First-principles data

compound  space group  case  functional  remark  result
In2TeSe4  I4/m  -  perturbation theory (r2SCAN)  -  ε∞ (AMSET input) 9.0
CsPrTa2O7  P4/mmm  -  HSE06  4f levels left out  calculated min. direct gap 4.01 eV
Sr2La2O5  Cmcm  -  PBE0  -  calculated energy gap 5.3 eV
cubic SrTiO3  Pm-3m  -  MPB, on r2SCAN with the gap of HSE06  -  lower wavelength bound of a waveguide's anomalous-dispersion regime 693 nm
orthorhombic Cr2Mo3O12  -  -  r2SCAN+U  without LO-TO splitting  highest Γ-point phonon frequency 1008 cm⁻¹
LiFeSi  P21/m  -  r²SCAN  -  bulk modulus 60 GPa
Cs2PtC2  P-3m1  -  r2SCAN, from the elastic constants  -  polycrystalline longitudinal sound velocity 3.25 km/s; transverse elastic wave velocity vt of the polycrystalline material 1.68 km/s; elastic Debye temperature 133 K
PdZrF6  R-3  -  r2SCANh  -  calculated min. direct gap 3.99 eV; density 4.10 g/cm^3; energy relative to the most stable decomposition products 33 meV per atom
Sr2Zn6Si3  P-62m  -  r2SCAN, from the optical spectrum  -  plasma frequency ωp of the free electrons 2.97 eV
dolomite-type BaTi(BO3)2  R-3  temperature: 300, mass of: Ba, mass: 87.6  Boltzmann equation in PET-MAD, on a structure that the potential relaxed and DFT didn't, with Ba's mass set to 87.6  -  mean frequency-normalised phonon broadening at 300 K from Boltzmann transport using an ML force field with one element's atomic mass artificially changed 12.74 %
langasite-type Sr3Ga3TaSi2O14  -  -  Boltzmann equation in r2SCAN  -  coherence fraction κC/(κP + κC) at 300 K from r2SCAN BTE calculations 26.17 %; κph anisotropy (most conductive over least conductive direction) at T = 300 K in r2SCAN 1.66; minimum over directions of the r2SCAN lattice thermal conductivity (LTC) at 300 K 1.44 W/(m·K); r2SCAN average phonon linewidth-to-frequency ratio at 300 K 2.9 %; mean κ_lat at T = 300 K obtained by solving the phonon Boltzmann equation with r2SCAN force constants 1.76 W/(m·K)
Sc10Tl4O3  I4/mmm  -  GGA-PBEsol  -  bulk resistivity at room temperature 64 micro-ohm cm